According to r2SCAN+rVV10, rhombohedral Cs2Zr7CBr18 (R-3, #148) has a μ_0M_s of 0.029 T. At the r2SCAN+U level, cubic BaW4O12 (Im-3m, #229) shows a μ_0M_s of 0.020 T and a DOS spin polarization at EF of 2 %. According to r2SCAN meta-GGA, trigonal FeNi (P-3m1, #164) has a μ_0M_s of 1.79 T and a DOS spin polarization at EF of -66 %. As measured, FeNi (Fm-3m) has a saturation magnetisation of 1.6 T (300 K, saturation flux density, quasi-static). According to r2SCAN+U+rVV10, tetragonal Cs2MnI5 (P4/mmm, #123) has a μ_0M_s of 0.13 T and a DOS spin polarization at EF of 62 %. At the r2SCAN meta-GGA level, orthorhombic Ni14ZnGa (Amm2, #38) shows a μ_0M_s of 0.57 T and a DOS spin polarization at EF of -69 %. According to r2SCAN meta-GGA, cubic Sc7Hf (Fm-3m, #225) has a μ_0M_s of 0.19 T and a DOS spin polarization at EF of -9 %. At the r2SCAN+U level, monoclinic Li4Mn3Sn(PO4)4 (Pm, #6) shows a μ_0M_s of 0.18 T. According to r2SCAN+U, monoclinic NiIr3O6 (P2/m, #10) has a μ_0M_s of 0.17 T and a DOS spin polarization at EF of 54 %.